According to CCSD(T)//ωB97X-D3(BJ), the gas-phase dissociation ZrFCl2 → ZrFCl + Cl (remark: not checked against measurements) has a bond dissociation energy at 0 K of 5.36 eV.
At the ωB97M-V//ωB97X-D3(BJ) level, the gas-phase dissociation ZrCl3(StBu) → ZrCl3 + StBu (remark: not checked against measurements) shows a bond dissociation energy at 0 K of 3.59 eV.
According to ωB97M-V//ωB97X-D3(BJ), the gas-phase dissociation SiOCl → SiO + Cl (remark: not checked against measurements) has a bond dissociation energy at 0 K of 1.76 eV.
At the PBE0-D3(BJ)//ωB97X-D3(BJ) level, the gas-phase dissociation NbF4(NHMe) → NbF3(NHMe) + F (remark: not checked against measurements) shows a bond dissociation energy at 0 K of 5.24 eV.
According to B2GP-PLYP-D3(BJ)//ωB97X-D3(BJ), the gas-phase dissociation AlMe2Et → AlMe2 + C2H5 (remark: not checked against measurements) has a bond dissociation energy at 0 K of 3.20 eV.
According to B2GP-PLYP-D3(BJ)//ωB97X-D3(BJ), the gas-phase dissociation MoOS → MoS + O (remark: not checked against measurements) has a bond dissociation energy at 0 K of 6.69 eV.
According to PBE0-D3(BJ)//ωB97X-D3(BJ), the gas-phase dissociation InF(OH)2 → In(OH)2 + F (remark: not checked against measurements) has a bond dissociation energy at 0 K of 4.41 eV.
At the PBE0-D3(BJ)//ωB97X-D3(BJ) level, SnF4(CO) → SnF4 + CO (gas phase) (remark: not checked against measurements) shows a bond dissociation energy at 0 K of 0.26 eV.
According to CCSD(T)//ωB97X-D3(BJ), the splitting of a free MoH4 molecule into neutral MoH3 and H fragments (remark: not checked against measurements) has a bond dissociation energy at 0 K of 2.45 eV.
At the B2GP-PLYP-D3(BJ)//ωB97X-D3(BJ) level, the gas-phase dissociation BMeF2 → BMeF + F (remark: not checked against measurements) shows a bond dissociation energy at 0 K of 7.34 eV.
According to r2SCAN-D4//ωB97X-D3(BJ), the gas-phase dissociation SnHEt2 → SnHEt + C2H5 (remark: not checked against measurements) has a bond dissociation energy at 0 K of 1.48 eV.
According to CCSD(T)//ωB97X-D3(BJ), the gas-phase dissociation Sn(vinyl)2 → Sn(vinyl) + C2H3 (remark: not checked against measurements) has a bond dissociation energy at 0 K of 2.81 eV.
According to ωB97M-V//ωB97X-D3(BJ), the gas-phase dissociation GaMeCl → GaMe + Cl (remark: not checked against measurements) has a bond dissociation energy at 0 K of 2.89 eV.
According to ωB97M-V//ωB97X-D3(BJ), GaF3(C2H4) → GaF3 + C2H4 (gas phase) (remark: not checked against measurements) has a bond dissociation energy at 0 K of 0.72 eV.
According to ωB97M-V//ωB97X-D3(BJ), the gas-phase dissociation SeH(iPr) → SeH + iPr (remark: not checked against measurements) has a bond dissociation energy at 0 K of 2.52 eV.
At the ωB97M-V//ωB97X-D3(BJ) level, the splitting of a free SbH2Cl molecule into neutral SbHCl and H fragments (remark: not checked against measurements) shows a bond dissociation energy at 0 K of 2.67 eV.
At the B2GP-PLYP-D3(BJ)//ωB97X-D3(BJ) level, the gas-phase dissociation SiMe3Cl → SiMe3 + Cl (remark: not checked against measurements) shows a bond dissociation energy at 0 K of 4.99 eV.
According to ωB97M-V//ωB97X-D3(BJ), the gas-phase dissociation V(O)Me3 → VMe3 + O (remark: not checked against measurements; unsure, as CCSD(T) disagrees) has a bond dissociation energy at 0 K of 6.26 eV.
At the r2SCAN-D4//ωB97X-D3(BJ) level, the gas-phase dissociation ZnEt(OSiH3) → Zn(OSiH3) + C2H5 (remark: not checked against measurements) shows a bond dissociation energy at 0 K of 2.80 eV.
At the CCSD(T)//ωB97X-D3(BJ) level, the gas-phase dissociation HfF3(NH3) → HfF2(NH3) + F (remark: not checked against measurements; the spin-orbit correction may lower a closed shell slightly too much) shows a bond dissociation energy at 0 K of 6.58 eV.
At the r2SCAN-D4//ωB97X-D3(BJ) level, the gas-phase dissociation AlH2Et → AlHEt + H (remark: not checked against measurements) shows a bond dissociation energy at 0 K of 3.42 eV.
According to PBE0-D3(BJ)//ωB97X-D3(BJ), the gas-phase dissociation AsH2(NMe2) → AsH(NMe2) + H (remark: not checked against measurements) has a bond dissociation energy at 0 K of 2.73 eV.
At the PBE0-D3(BJ)//ωB97X-D3(BJ) level, the gas-phase dissociation AlCl(OSiMe3) → Al(OSiMe3) + Cl (remark: not checked against measurements) shows a bond dissociation energy at 0 K of 3.09 eV.
According to CCSD(T)//ωB97X-D3(BJ), the splitting of a free (CH2SiH3)2 molecule into neutral SiH3CHCH2SiH3 and H fragments (parent molecule: 1,4-disilabutane) (remark: not checked against measurements) has a bond dissociation energy at 0 K of 4.03 eV.
At the ωB97M-V//ωB97X-D3(BJ) level, the gas-phase dissociation SiCpCl2 → SiCpCl + Cl (remark: not checked against measurements) shows a bond dissociation energy at 0 K of 2.42 eV.
According to CCSD(T)//ωB97X-D3(BJ), the splitting of a free BClBr2 molecule into neutral BBr2 and Cl fragments (remark: not checked against measurements) has a bond dissociation energy at 0 K of 4.98 eV.
At the B2GP-PLYP-D3(BJ)//ωB97X-D3(BJ) level, SnF3(NH2) → SnF3 + NH2 (gas phase) (remark: not checked against measurements) shows a bond dissociation energy at 0 K of 3.09 eV.
According to B2GP-PLYP-D3(BJ)//ωB97X-D3(BJ), the splitting of a free AlBr2 molecule into neutral AlBr and Br fragments (remark: not checked against measurements) has a bond dissociation energy at 0 K of 2.36 eV.
According to ωB97M-V//ωB97X-D3(BJ), the gas-phase dissociation SiH3(NHtBu) → SiH3 + NHtBu (remark: not checked against measurements) has a bond dissociation energy at 0 K of 4.15 eV.
According to CCSD(T)//ωB97X-D3(BJ), InCl(PH3) → InCl + PH3 (gas phase) (remark: not checked against measurements) has a bond dissociation energy at 0 K of 0.16 eV.
At the r2SCAN-D4//ωB97X-D3(BJ) level, the gas-phase dissociation IrCp(OH2) → Ir(OH2) + Cp (remark: not checked against measurements; includes a large, rough spin-orbit shift; a ground state's spin is unsure) shows a bond dissociation energy at 0 K of 3.46 eV.
According to ωB97M-V//ωB97X-D3(BJ), the gas-phase dissociation GaMe(NMe2) → Ga(NMe2) + CH3 (remark: not checked against measurements) has a bond dissociation energy at 0 K of 1.07 eV.